First-principles data

[r²SCAN+rVV10//rev-vdW-DF2] atomic O adsorbed on Mo(321) precovered with 16.2 Si per nm², 1.11 nm² cell (remark: the same calculation in rev-vdW-DF2 missed its lab check on clean surfaces): E_form using H2O gas and H2 gas as references = -1.16 eV, adsorption energy relative to that on the clean surface (positive = destabilized) = 0.79 eV
[RPBE//r²SCAN+rVV10] Si(100)-(2×1) surface with every surface dimer terminated by one F per atom, etch step F2(g) → F (on a further Si) + F (on its neighbour Si and the site's own Ge), with the surface's Si-Ge (the named bond) parted (the first reaction of F2 near the Ge-Si back bond of (*Si)2(*SiF)GeF; Ge in place of the reacting Si atom), 1.18 nm² surface cell (remark: r2SCAN+rVV10 missed its lab check on barriers; another bond may react more easily): forward activation barrier starting from the adsorbed reactant = 0.11 eV, ΔETS (relative to the separated reactants) = 0.36 eV, reverse activation barrier, Ea,rev = 5.00 eV, largest cumulative energy rise between any state and a later one on the reaction pathway = 0.36 eV
[r²SCAN] magnesium monoxide, S_O, most stable configuration of each charge state (remark: not checked against measurements): Ω_rel for q = +2 with EF at the valence-band maximum = 21.4 Å^3, relaxation volume ΔV_rel of the +2 charge state, Fermi energy at the conduction band edge = 41.0 Å^3, (dE_f/dε_∥)_min over orientations, (001) biaxial strain, tension positive, q = +2, EF = E_VBM = -326 meV/%, (dE_f/dε_∥)_max over orientations, (001) biaxial strain, tension positive, q = +2, EF = E_VBM = -301 meV/%, lowest slope of formation energy vs. tensile strain among defect orientations, uniaxial stress along [110], charge +2, Fermi level at the valence band maximum = -266 meV/%, max. dE_f/dε over orientations (uniaxial stress ∥ [110], tensile ε > 0, q = +2, EF = E_VBM) = -44 meV/%
[HSE06 on r²SCAN geometries] low-density amorphous InGaZnO4 (5.53 g/cm³), O atom (bonded to 2 Ga and 1 Zn at 1.82 to 2.07 Å), sample 2, generated by quenching, no defect introduced (remark: such values missed their lab check; a learned potential made the glass): C_Q(¹⁷O) = -5.56 MHz
[r²SCAN] C-for-Si substitution at the (110) twin interface in MnP-type NiSi, Si substitutional site, 1.9 Å off the boundary plane, 1 solute/0.68 nm² (remark: not checked against measurements): impurity segregation energy with respect to a substitutional lattice site in bulk NiSi (negative if bound) = -0.13 eV
[PBE0-D3(BJ)/SMD//B3LYP-D4] aqueous cleavage of the Si-H bond of Si(OSiH3)3-H (a cluster model of silicon's native oxide) by two HF, 3 more waters included explicitly, 1 mol dm⁻³ etchant with its components already associated, proceeds associatively (remark: this method missed its lab check; the change with temperature is unreliable): common logarithm of the transition-state theory (TST) rate per bond per second with 1 molar pre-associated etchant at 80 °C = -2.3
[ωB97X-D3(BJ)] gaseous TiCp(OH)⁺, doublet, cation of: (cyclopentadienyl)(hydroxo)titanium: Hirshfeld atomic charge of Ti = 0.80 e, Hirshfeld charge on the Cp ligand = 0.31 e, Hirshfeld (stockholder) charge of coordinated OH = -0.11 e, Hirshfeld Nα − Nβ for the Ti atom = 0.97, Hirshfeld spin population ρs(Cp) = 0.04, Hirshfeld spin population on the hydroxo ligand = -0.01
[scalar-relativistic LDA] an isolated pair of neutral Cl and La atoms, lowest electronic state found, head-on collision, by centre-of-mass energy (remark: not checked against measurements): distance of closest approach r0 at E = 1000 eV = 0.587 Å, distance of closest approach r0 at E = 3000 eV = 0.4012 Å
[r²SCAN on r²SCAN+rVV10 geometries] gaseous hydrogen bromide (HBr), Br atom (bonded to H), isolated, in vacuum: ground-state partial charge on Br from Bader analysis = -0.15 e, Bader charge on core-ionised Br, counting the hole's positive charge = 0.48 e
[PBEsol ΔSCF on r²SCAN+rVV10 geometries] β-Si3N4(0001) with 6.0 NH2 and 6.0 NH per nm², surface N atom (bonded to 2 Si, and to Al of the adsorbate; 1.5 Å below the adsorbate-free surface's top heavy atom) beside the adsorbed product of the step N-H* + AlCl3 → N-AlCl2* + HCl, coverage 0.67 per nm² (remark: its lab check passed, but had no case like this; the product may have lower forms): nitrogen 1s ionisation energy referred to the adsorbate-free surface's vacuum level after calibration against a single measured line = 400.21 eV, N 1s chemical shift referenced to the substrate's own N 1s line = -0.34 eV
[r²SCAN-D4//ωB97X-D3(BJ)] gas-phase TaF5(NH3) fragmenting into TaF4(NH3) and atomic fluorine (remark: not checked against measurements): bond dissociation energy at 0 K = 6.43 eV
[r²SCAN] amorphous-phase Ga2O3, Ga atom (bonded to 4 O at 1.78 to 1.88 Å), sample 3, generated by quenching, no defect introduced (remark: such values missed their lab check; a learned potential made the glass; the sign means little, as η is near 1): nuclear quadrupole coupling constant C_Q of ⁷¹Ga = 17.2 MHz, quadrupolar asymmetry parameter ηQ = 0.90
[optB88-vdW//rev-vdW-DF2] Ni(CH3CH(CH2)NC(CH3)NCH(CH3)CH3)(iPr-amd) adsorbed on Al/Ni-terminated NiAl(110), iPr-amd: N,N'-diisopropylacetamidinate (remark: the same calculation in rev-vdW-DF2 missed its lab check): formation energy relative to Ni(s), CH4(g), NH3(g) and H2(g) = 11.85 eV
[transition-state theory on HSE06-D3(BJ)//r²SCAN+rVV10] amorphous Al2O3 with 7.2 OH per nm², reaction Ru(cymene)(chd) → Ru(cymene)* + chd (Ru(cymene)(chd) = (1,3-cyclohexadiene)(p-cymene)ruthenium), 1.11 nm² cell, gas at 10 Pa (remark: r2SCAN+rVV10 missed its lab check on sticking probabilities; a lower path may exist; crowded by its periodic images; includes a surface proton's move; one patch of a glass that a learned potential made; the products lie above the transition state; the saddle may be that of another motion; the slab has a lower form; with estimated vibrations): log10(k/s⁻¹) from the adsorbed state at 250 °C = -3.1
[RPBE] Cu(110) substrate with a pseudomorphic Ir coating (remark: the same calculation in r2SCAN+rVV10 missed its lab check on wetting): layer 1 addition energy per atom, relative to the equilibrium bulk metal (negative: wets) = 1.06 eV, incremental formation energy per atom of layer 2 vs. unstrained bulk metal = -0.15 eV, incremental formation energy per atom of layer 3 vs. unstrained bulk metal = 0.43 eV, change in surface energy on adding the first monolayer, relative to the bulk metal = 1.78 J/m2, Eb(1 ML) = (E_slab + N E_atom − EML/slab)/N = 5.47 eV, energy per film atom to move the first monolayer from on top of the substrate to just below its top layer = -0.64 eV
[LDA] monoclinic (P21/c) Hf0.5Zr0.5O2 with Mg on 3.12% of the cation sites and compensating vacancies on 1.56% of the O sites, clamped to the polar phase's (001) plane at -3% biaxial strain, in its own lowest orientation, one quasi-random Zr16Hf15MgO63 cell (remark: not checked against measurements): mean strain-clamped static permittivity, electronic plus ionic = 17.1, static ε^S33 in the film frame, long axis along the normal and twofold axis in the plane = 14.8, average high-frequency dielectric constant ε∞ = 5.12, smallest principal component of the clamped static dielectric tensor = 14.6, intermediate principal component of the static permittivity tensor (clamped) = 17.8, largest principal static εr at constant strain = 19.0
[r²SCAN molecular dynamics] uncovered Pt(111) substrate, one impact of a neutral 6.8 eV Xe atom, incidence angle 30° from the surface normal, impact parameters 0.92 and 1.86 Å to two top-layer Pt atoms, slab at 0 K, depth measured from the topmost host atom, positive inward (remark: one trajectory, not a mean): projectile kinetic energy at 119.8 fs = 1.33 eV, projectile kinetic energy at 161.8 fs = 2.17 eV, projectile kinetic energy at 197.8 fs = 2.55 eV, projectile kinetic energy at 233.8 fs = 2.60 eV, projectile kinetic energy at 269.8 fs = 2.55 eV, projectile kinetic energy at 305.8 fs = 2.50 eV
[PBEsol on r²SCAN+rVV10 geometries] a free-standing (101) film of 16 cation layers cut from polar orthorhombic (Pca21) Hf0.5Zr0.5O2, polar axis c, Hf and Zr in alternate planes, bare (remark: not checked against measurements): energy of the parent bulk crystal relative to the bulk monoclinic (P21/c) phase = 55.2 meV per cation
[ωB97M-V//ωB97X-D3(BJ)] gas-phase dissociative electron attachment e⁻ + TiCl3(OSiMe3) → TiCl2(OSiMe3) + Cl⁻ (remark: not checked against measurements): thermochemical onset at 0 K = 0.22 eV
[LDA] wurtzite AlN doped with 16.7% B on the cation sites, stress-free, single Al40B8N48 special quasirandom structure, collective polarization reversal through the hexagonal-BN-like intermediate (remark: the same calculation in r2SCAN+rVV10 missed its lab check; real films switch at far lower fields): intrinsic Ec from the steepest slope of the path (forward) = 33.2 MV/cm, theoretical intrinsic coercivity from the steepest slope of the polarization-reversal path, backward = 31.5 MV/cm
[rev-vdW-DF2] C2H2 on N/Ti-terminated TiN(100) (remark: this method missed its lab check): adsorption energy ΔE_ads (exothermic negative) = -0.70 eV, E_form using CH4 gas and H2 gas as references = 3.81 eV
[ωB97M-V//ωB97X-D3(BJ)] the gas-phase addition CrO2Cl2 + NH3 → CrO(NH2)(OH)Cl2 (remark: not checked against measurements; a species has a lower, rearranged form): 298 K reaction enthalpy = 86.9 kJ mol⁻¹, ΔrG(100 °C, 1 bar) = 140.0 kJ mol⁻¹, ΔrG(200 °C, 1 bar) = 154.2 kJ mol⁻¹, ΔrG(300 °C, 1 bar) = 168.1 kJ mol⁻¹, ΔrG(400 °C, 1 bar) = 181.8 kJ mol⁻¹
[r²SCAN on HSE06 geometries] hafnon (hafnium(IV) silicate), H_i, charge 0, spin 1/2, about C2 symmetry, nucleus: H with 2 Si at 1.91 Å and 4 O at 1.92 to 2.04 Å, part of the defect and with the most spin (remark: this charge is never the stable one): ¹H isotropic hyperfine coupling constant = 1247 MHz, ¹H dipolar hyperfine coupling T (A∥ = a_iso + 2T) = -6.14 MHz, Voronoi atomic spin population ρ = 0.580 electrons
[ωB97M-V//ωB97X-D3(BJ)] gas-phase CHF2Cl fragmenting into CF2Cl and atomic hydrogen (remark: not checked against measurements): bond dissociation energy at 0 K = 4.31 eV
[PBEsol (partly with r²SCAN force constants) + T-matrix and Boltzmann transport] zinc monoxide, Hf_Zn, direction-averaged, q = +2, n_def = 1e20 cm⁻³, carrier-phonon scattering not included (remark: the same calculation in r2SCAN missed its lab check on dopants that give free carriers; the defect's scattering is probably a little low; the change in the bonds probably reaches beyond the atoms calculated): kL (T = 300 K, boundary scattering length 20 nm) = 8.19 W/(m·K), kL (T = 300 K, boundary scattering length 100 nm) = 13.6 W/(m·K), kL (T = 300 K, boundary scattering length 1000 nm) = 19.1 W/(m·K)
[r²SCAN-D4/SMD//B3LYP-D4] reaction of Zr(OH)3(OZr(OH)3) with HF in water to yield ZrF(OH)3 and Zr(OH)4, un-ionized molecules at 1 M in pure water, without explicit solvation (remark: checked against only a few measurements; the continuum hydrates HF too weakly): reaction free energy at 25 °C = -50.2 kJ mol⁻¹
[a mean-field microkinetic model on r²SCAN+rVV10//rev-vdW-DF2 (worse than guessing on published processes)] thermal Ru ALD on Ru(0001) using CpRu(CO)2Me and HCOOH, doses: 10 Pa for 2 s then 100 Pa for 10 s, with 5 s purges (remark: this model missed its lab check; the model has no sink for the precursor's carbon, so any that stays limits growth; no growth of Ru, with solid C favoured; that may be false, as this functional puts deposition too far uphill; not yet steady): net GPC (Ru, 100 °C) = 0.028 atoms/nm²
[RPBE//rev-vdW-DF2] dissociation of adsorbed Ir(CH2CHCH2)2 into adsorbed Ir(CH2CHCH2)(CH2CHCH) and H on the Al/Ir-terminated IrAl(110) surface (remark: a bond is so stretched that an adsorbate may be little more than its pieces): transition-state energy relative to the adsorbed reactant = 0.12 eV
[r²SCAN] ruthenium monoaluminide in Pm-3m, cubic, Ar trapped at a vacancy of Ru, argon with 8 Al and 6 Ru in its coordination shell: ħω_min of the three Ar normal modes (frozen host) = 20 meV, second-lowest of the three local vibrational mode energies of Ar (host atoms fixed) = 20 meV, ħω_max of the three Ar modes (fixed host) = 20 meV
[r²SCAN] 3C-SiC in F-43m, S on C's site, charge +2: shortest S–Si distance around S (×4) = 2.18 Å, S–Si bond-stretching stiffness for each of the 4 Si atoms closest to S = 8.3 eV/Å²
[HSE] dicopper oxide in Pn-3m, cubic, Zn_Cu, most stable configuration of each charge state (remark: the supercell may bias an open shell's anisotropy; not checked against measurements): lower bound over defect orientations of the formation energy change per unit tensile biaxial strain in the (001) plane, defect charge 0 = -20 meV/%, (dE_f/dε_∥)_max over orientations, (001) biaxial strain, tension positive, q = 0 = 3 meV/%, lowest slope of formation energy vs. tensile strain among defect orientations, uniaxial stress along [110], charge 0 = -11 meV/%, dE_f/dε for uniaxial stress ∥ [110] (ε > 0 in tension, q = 0, max. over orientations) = 5 meV/%
[r²SCAN] wurtzite-type GaN with magnesium substituted on 8.33% and zirconium on 8.33% of the cation sites, (0001) film, +2% biaxial strain, one Ga40Mg4Zr4N48 SQS, single-domain (remark: not checked against measurements): stress-form piezoelectric constant (e33) = 1.51 C/m², stress-form piezoelectric constant (e31) = -0.28 C/m², stress-form piezoelectric constant (e15) = -0.17 C/m², effective e31 of a clamped film = -0.79 C/m²